Calculated properties

- InGa<sub>5</sub>As<sub>6</sub> (R3): GFN1-xTB (tight binding) G<sub>H</sub> 27.31 GPa, Young's modulus (Voigt–Reuss–Hill average) 70.90 GPa, stiffness matrix element C11 98.79 GPa, stiffness matrix element C12 42.73 GPa, stiffness matrix element C13 31.07 GPa, stiffness matrix element C33 120.3 GPa
- Sc4InAlN6 (C2/m), +2% uniaxial strain along [001]: GGA-PBE (remark: doubtful) average ε<sub>∞</sub> 9.243, orientationally averaged refractive index in the long-wavelength limit 3.040
- NiCuAl<sub>5</sub> (R3m): PET-OMat-S (machine-learned potential) ΔH<sub>f</sub> -0.15 eV atom⁻¹
- Y<sub>2</sub>Hf<sub>2</sub>O<sub>5</sub>Se<sub>2</sub> (I4/mmm), at 4 gigapascals: mBJ electron effective mass 0.58 m_e